ωB97M-V//ωB97X-D3(BJ) predicts that the gas-phase ion-pair formation e⁻ + Zr(SiMe3)Cl3 → Zr(SiMe3)Cl2⁺ (rearranged) + Cl⁻ + e⁻ (remark: not checked against measurements) has a 0 K thermochemical limit for the reaction of 7.82 eV.
r²SCAN predicts that a defect pair of a hafnium substitutional on silicon and a phosphorus substitutional on silicon in quartz (SiO2) [P3_221] (charge +1) (remark: such values missed their lab check) has an initial-state chemical shift of the silicon 2p binding energy for one atom 4.3 Å from the centre of the defect, referenced to the perfect lattice of 0.42 eV, an initial-state chemical shift of the silicon 2p binding energy for one atom 4.5 Å from the centre of the defect, referenced to the perfect lattice of 1.19 eV and an initial-state chemical shift of the oxygen 1s binding energy for one atom 4.7 Å from the centre of the defect, referenced to the perfect lattice of 0.91 eV.
LAK on r²SCAN geometries gives an O atom (bonded to 1 In and 2 Ga; 3.28 Å from the defect) at an O vacancy (charge 0; the missing O was bonded to 2 In and 1 Ga; nearest metals In at 1.5 Å, In at 1.8 Å, Ga at 1.9 Å, Ga at 3.5 Å and In at 3.6 Å) in amorphous In-Ga oxide (In:Ga = 2:1) (remark: such values missed their lab check; a learned potential made the glass) a ¹⁷O quadrupolar coupling constant C_Q of 5.28 MHz.
r²SCAN+rVV10 predicts that the etch step (*Si)(*SiH)SiCl2 + HCl(g) → (*SiH)SiCl3 + *SiH (HCl breaking the Si-Si back bond; once the site has reacted with 1 HCl) on slab of Si(110) whose top-layer atoms are each capped with one H (1.25 nm² cell) (remark: not checked against measurements) has an E_ads of the reactant (negative if bound) of -0.25 eV and a ΔE_rxn from isolated reactants to product of -2.01 eV.
rev-vdW-DF2 gives an ordered monolayer of the phosphonic acid C18H39O3P (R-PO(OH)2 → RPO3H* + H*, R = octadecyl, H* on a surface anion) on bare rutile SnO2(110) (remark: not checked against measurements; sensitive to the slab's thickness; a small difference, which magnifies errors; at one density or more, not every molecule is bonded to the surface; at one density or more, protons moved, so the layer isn't quite the equation's product; at one density or more, a proton has passed between the heads, so the equation gives their average form) a reaction energy ΔEr per molecule inserted into the monolayer (from 3.11 to 4.66 molecules/nm², negative if downhill) of -2.6 eV.
RPBE//rev-vdW-DF2 gives the reaction CpH* → (Cp)* + H* on Al/Rh-terminated RhAl(110) an activation energy from the adsorbed reactant of 1.01 eV and an ETS − E(gas-phase reactant) of 0.59 eV.
r²SCAN on HSE06 geometries predicts that a defect pair of a hafnium substitutional on indium and a native oxygen interstitial in monoclinic InGaZnO4 [P2/m] (Ga and Zn ordered in rows, charge 0, spin 1/2, on the In site with 6 O at a mean 2.19 Å, about Cs symmetry, nucleus: In with 6 O at 2.13 to 2.28 Å, 3.04 Å from the atom with the most spin, mean of 2 alike) (remark: this charge is never the stable one; the isotropic part lacks core polarization) has an indium-115 isotropic HFC constant of -12.1 MHz and a ¹¹⁵In anisotropic HF coupling A_aniso (A∥ = A_iso + 2A_aniso) of -0.25 MHz.
HSE06 gives interstitial O in amorphous In-Ga-Zn oxide (In:Ga:Zn = 2:3:1) (at a site where it rests at charge 0 as a peroxide ion, with O bonded to Ga at 1.89 Å, In at 2.37 Å, and O bonded to Ga at 1.94 Å, In at 2.20 Å) (remark: a learned potential made the glass; not checked against measurements, and a related check on crystals missed; a single hole may be bound too weakly; one site in one model) an effective U of the defect of -0.80 eV.
HSE06+rVV10 on r²SCAN+rVV10 geometries predicts that single Mo atom on freestanding 1H-WSe2 monolayer with two adjacent Se column vacancies (four Se atoms missing) (remark: not checked against measurements; leaving the opening costs more) has a trans-sheet penetration energy barrier measured from the as-landed position of 1.18 eV.
PBE0-D3(BJ)/SMD//B3LYP-D4 with no outer waters and a literature proton hydration energy predicts that the deprotonation of aqueous [Ru(H2O)6]³⁺ to give [Ru(OH)(H2O)5]²⁺ and H⁺ (remark: the same calculation in ωB97M-V/SMD missed its lab check; the method's mean absolute error on like measurements is 4.1 log units) has an acid dissociation constant (pKa) at 25 °C of -5.2.
optB88-vdW on rev-vdW-DF2 geometries gives an ordered monolayer of the carboxylic acid C5H10O2 (R-COOH → RCOO* + H*, R = butyl, H* on a surface anion) on bare monoclinic ZrO2(-111) (4.51 molecules per nm², 2 per cell) (remark: not checked against measurements) an energy change per molecule on reaction of the gas with the uncoated surface (negative if energy is released) of -2.30 eV.
ωB97M-V//ωB97X-D3(BJ) gives the gas-phase dissociative electron attachment e⁻ + Al(allyl)Me2 → AlMe2⁻ + allyl (remark: not checked against measurements) a 0 K thermochemical limit for the reaction of 2.11 eV.
r²SCAN+rVV10 gives the P21/c monoclinic phase of ZrO2 with Sc dopants at 6.25% of cation sites and charge-neutralizing O vacancies at 1.56% of sites (clamped to the polar phase's (111) plane at -1% biaxial strain, in its own lowest orientation, one quasi-random Zr30Sc2O63 cell) (remark: the monoclinic phase is strongly distorted) a mean BEC of Sc of 3.94 e, a mean BEC of Zr of 5.31 e and a mean BEC of O of -2.65 e.
r²SCAN ΔSCF predicts that an N atom (bonded to 6 Ta at 2.15 to 2.40 Å; 4.4 Å into the electrode from the electrode's outer plane) in a stack of HfO2 (amorphous) contacted on both sides by TaN(001) (remark: atoms' shifts narrowly missed their lab check; one small model of the interface) has a N 1s core-electron binding energy (CEBE) from the Fermi level, with one-line calibration to experiment of 397.92 eV and a shift in N 1s binding energy from its average over the electrode's interior nitrogen atoms of 0.04 eV.
PBEsol on HSE06 geometries gives B on C's site in 3C-SiC [F-43m] (3C polytype, charge +1, spin 1, about C3v symmetry, nucleus: Si with 3 C at 1.89 Å and 1 B at 1.93 Å, 1.93 Å from the atom with the most spin) (remark: the ground state is unsure; the isotropic part lacks core polarization) an isotropic part of the ²⁹Si hyperfine tensor of 12.5 MHz and an A_dip(²⁹Si) (A∥ = A_iso + 2A_dip) of 0.45 MHz.
r²SCAN+rVV10//rev-vdW-DF2 predicts that CH2CH adsorbed on CH3C-precovered Rh(111) with 6.0 CH3C per nm² (1.01 nm² cell) (remark: the same calculation in rev-vdW-DF2 missed its lab check on clean surfaces; the slab's lower magnetic state isn't used) has an energy of formation from CH4(g) and H2(g) of 1.95 eV and a change in adsorption energy relative to the clean surface (positive = weaker binding) of 0.37 eV.